Calculated properties

interstitial H atom located within the sheet of suspended monolayer InSe / rev-vdW-DF2 (remark: such values missed their lab check) / transition level (+1/−1) above E_v 1.16 eV / transition level (+1/−1) below E_c 0.30 eV / CTL (+1/-1) w.r.t. vacuum -5.00 eV
substrate-free HfO2 film with a thickness of 6 cation layers, cut parallel to the (001) plane of the polar Pca21 crystal, 1×2 slab, polar c axis, OH⁻ and H⁺ adsorbed on the positive and negative faces respectively (2 each), 1 Mg-for-Hf substitution and 1 O vacancy, counts per 52 Å² cell, dopants mid-slab / PBEsol on r2SCAN+rVV10 geometries (remark: not checked against measurements; the doped film is only metastable; sensitive to the arrangement of H; its sign can depend on which middle layer the dopants took) / change in vacuum-level discontinuity on dopant incorporation (surface with positive polarization charge minus surface with negative polarization charge) -0.02 eV
amorphous indium gallium oxide with an atomic In:Ga ratio of 1:2, Ga atom (bonded to 4 O; 3.60 Å from the defect) at an O vacancy holding two H (charge 0; as two H on metals; the missing O was bonded to 4 Ga; nearest metals Ga at 1.6 Å, Ga at 2.1 Å, Ga at 2.3 Å, Ga at 2.3 Å and Ga at 3.2 Å) / LAK on r2SCAN geometries (remark: such values missed their lab check; a learned potential made the glass) / nuclear quadrupole coupling constant C_Q of ⁷¹Ga 16.0 MHz
substrate-free Hf0.5Zr0.5O2 film with a thickness of 6 cation layers, cut parallel to the (001) plane of the polar Pca21 crystal, polar axis c, Hf and Zr in alternate planes, 1×2 cell, with 2 × (OH⁻ added on the positive face and H⁺ added on the negative face), doped with 1 Ge for Hf per 53 Å² cell, dopants in the middle layers / LDA on r2SCAN+rVV10 geometries (remark: not checked against measurements) / Ge doping energy ΔE with uptake of GeO2 (rutile) and release of HfO2 (monoclinic) 0.774 eV per Ge
monoclinic HfO2, fluorine-for-oxygen substitution next to hydrogen at an interstitial site (F_O–H_i), lowest-energy structure taken separately for each charge / HSE (remark: it may have changed its form; not checked against measurements) / strain-induced shift in formation energy under -2% in-plane biaxial strain on (001), charge state q = 0 2 meV
bare Pt(111), one impact of a neutral 6.8 eV Xe atom, incident at 30° from the normal, on a line that passes 1.00 Å from Pt at the top and 1.90 Å from Pt at the top, slab at 0 K, depths below the host's highest atom, negative above it / r2SCAN molecular dynamics (remark: one trajectory, not a mean) / projectile nearest-neighbour distance after 118.4 fs 2.22 Å / projectile nearest-neighbour distance after 160.4 fs 2.69 Å / projectile nearest-neighbour distance after 196.4 fs 3.06 Å / projectile nearest-neighbour distance after 232.4 fs 3.46 Å / projectile nearest-neighbour distance after 304.4 fs 4.34 Å / projectile nearest-neighbour distance after 340.4 fs 4.76 Å
the gas-phase dissociative ionization e⁻ + c-C4F7 → c-C4F6 + F⁺ + 2 e⁻, parent molecule: heptafluorocyclobutyl radical / B2GP-PLYP-D3(BJ)//ωB97X-D3(BJ) (remark: not checked against measurements) / thermochemical onset at 0 K 19.55 eV
methylated amorphous SiO2 with 2.8 Si-CH3/nm² and 1.4 OH/nm² (model of SiOCH), reaction [C4H12NSi]* + CoCp(CO)2 → [C4H12NSi]Co(C5H5)(CO)* + CO (CoCp(CO)2 = dicarbonyl(cyclopentadienyl)cobalt) at a full inhibitor layer of bis(dimethylamino)dimethylsilane (bound by SiMe2(NMe2)2 + H* → SiC4H12N* + C2H7N; 0.7 per nm²), 1.45 nm² periodic slab model / r2SCAN+rVV10 (remark: not checked against measurements; one patch of a glass that a learned potential made; the slab may have a lower form) / transition-state energy referenced to the reactants at infinite separation 1.21 eV / reaction barrier from the adsorbed state 1.77 eV / reaction energy before product desorption, relative to the separated reactants 1.16 eV / net reaction energy with reactants and products at infinite separation 1.19 eV
(2×2)-O_hcp/Ru(0001) at θ_O = 0.25, reacted AsH3 (split into As (on Ru) and 3 × H (on Ru)), surface coverage 0.99 nm⁻² / r2SCAN on r2SCAN+rVV10 geometries (remark: other products may be lower) / work function (WF) of the surface with the adsorbed species 5.23 eV
clean NiAl(110) slab, surface Ni atom (bonded to 6 Al and 4 Ni, and to C of the adsorbate; level with the adsorbate-free surface's top heavy atom; one of 2 alike) beside intact adsorbed W(CO)6, surface coverage 1.08 nm⁻² / RPBE ΔSCF on r2SCAN+rVV10 geometries (remark: its lab check passed, but had no case like this; at best metastable, as a reacted form is lower) / Fermi-referenced Ni 2p3/2 XPS binding energy calibrated to a single measured peak 853.54 eV / Ni 2p3/2 BE shift from the substrate signal 0.67 eV
amorphous mixed oxide of indium, gallium and zinc in the atomic proportions 2:1:1, O atom (bonded to 2 In and 1 Ga; 3.39 Å from the defect) at an O vacancy (charge 0; the missing O was bonded to 3 In and 1 Ga; nearest metals In at 1.8 Å, Ga at 1.9 Å, In at 2.6 Å, In at 3.4 Å and In at 3.6 Å) / r²SCAN (remark: such values missed their lab check; a learned potential made the glass) / ¹⁷O quadrupolar coupling constant C_Q 4.65 MHz / η_Q 0.56
gas-phase reaction Ru(EtCp)(dmpd) + H2 → Ru(EtCp)H + Hdmpd, dmpd: 2,4-dimethylpentadienyl / ωB97M(2)//PBE0-D3(BJ) (remark: not checked against measurements; the saddle lies below the separated products; oxidative addition wasn't searched) / ΔH‡ (298 K), one step, relative to separated reactants 200.0 kJ mol⁻¹
Mo (Im-3m, cubic), solute Mn on the (110) surface, one Mn solute per 8.1 Å of ledge, unreconstructed vicinal (5 4 -1) face with ledges along [1-11] and terraces 11.5 Å across, energy zero taken as Mn embedded mid-terrace in the top layer, replacing one Mo / RPBE on rescaled PBEsol geometries (remark: not checked against measurements; a single point with large forces left, so relaxing it would change the energy) / site energy for substitution of a step-edge Mo atom -0.16 eV / E_site (solute replacing top-layer Mo at the step foot) 0.37 eV / site energy as a step-attached adatom (extra Mo atom referenced to the bulk) -0.04 eV / energy of the terrace adatom site, with the extra Mo atom at its bulk chemical potential 0.59 eV
gas-phase reaction HfCp2Cl2 + B(OH)(OSiH3)2 → Hf(OB(OSiH3)2)CpCl2 + CpH, second reactant: a molecular model of boron's hydroxyl; surface modeled: silica / transition-state theory with Eckart tunneling on r2SCAN-D4//ωB97X-D3(BJ) (remark: not checked against measurements; part of the path wasn't followed, so the barrier may be higher) / log10 of the bimolecular rate constant in cm³/(molecule·s) at 100 °C (high-pressure limit) -23.7 / log10 of the bimolecular rate constant in cm³/(molecule·s) at 200 °C (high-pressure limit) -22.2 / log10 of the bimolecular rate constant in cm³/(molecule·s) at 300 °C (high-pressure limit) -21.2 / log10 of the bimolecular rate constant in cm³/(molecule·s) at 400 °C (high-pressure limit) -20.4
La/Ta co-substituted Pca2₁ HfO2 (La on 6.25% of cation sites, Ta on 6.25% of cation sites), (001) thin film under 0% biaxial strain, one quasirandom Hf28La2Ta2O64 supercell / r2SCAN+rVV10 (remark: not checked against measurements) / average clamped static dielectric constant 22.9 / clamped out-of-plane dielectric constant of the film (static) 23.3 / mean electronic dielectric constant 4.79 / static dielectric constant along the long a axis at fixed strain 20.2 / strain-clamped static dielectric constant ε_bb 25.1 / κ along the polar axis c (static, fixed strain) 23.3
Cu2O(100) with a bridging OH density of 5.6 nm⁻², as a model of the native oxide on Cu, reaction C6H11* + H2O → C6H12O + H* at a full inhibitor layer of 3-hexyne (bound by hexyne + H* → C6H11*; 2.8 per nm²), at a gas pressure of 10 Pa, in a 1.43 nm² simulation cell / transition-state theory on r2SCAN+rVV10 (remark: this method missed its lab check on layers' densities and losses; a higher saddle may lie on the way; with estimated vibrations) / log10(net TOF / s⁻¹) at 150 °C, without competing reactions -17.0 / log10(net TOF / s⁻¹) at 250 °C, without competing reactions -13.6 / log10(net TOF / s⁻¹) at 350 °C, without competing reactions -11.3 / log10(net TOF / s⁻¹) at 450 °C, without competing reactions -9.7